Calculations on a surface W atom (bonded to 10 W, and to C and Ru of the adsorbate; level with the adsorbate-free surface's top heavy atom) beside intact adsorbed RuCp2 on clean (110) surface of tungsten (coverage 0.88 per nm²) with RPBE ΔSCF on r²SCAN+rVV10 geometries (remark: its lab check passed, but had no case like this; partly dissociated, with a bond stretched by over 18%) yield a W 4f7/2 core-electron binding energy (CEBE) from EF on a scale anchored to one measured line of 31.33 eV and a W 4f7/2 binding energy shift relative to the substrate peak of -0.06 eV. With PBE0-D3(BJ)//ωB97X-D3(BJ), we obtain for the gas-phase dissociative ionization e⁻ + c-C4H2F4 → C4HF4 (SMILES FC1(F)[C]=CC1(F)F) + H⁺ + 2 e⁻ (parent molecule: 3,3,4,4-tetrafluorocyclobutene) a minimum energy thermochemically required for the reaction at 0 K of 18.48 eV.